DFT results

r²SCAN gives interstitial S in TiAlN2 (I41/amd) (another low site, S takes a site of N and pushes that atom out, S next to 3 Al and 3 Ti and 3 N, host N displaced off the lattice sites, 0.07 Å from the nearest ideal N site) a Bader charge on S of -1.59 e and a QTAIM atomic basin volume of S of 17.0 Å^3.
r²SCAN predicts that an extra S atom in amorphous MoN (in one cell, at the highest saddle of the easiest endless path, with nearby atoms N 1.91, Mo 2.31, Mo 2.33, Mo 2.33, Mo 2.61, Mo 2.90 Å away) (remark: a learned potential made the glass) has a Bader charge on S of -0.46 e, an approximate volume change per added S atom of 16.7 Å^3 and a max. host atom displacement (N moves most) of 0.74 Å.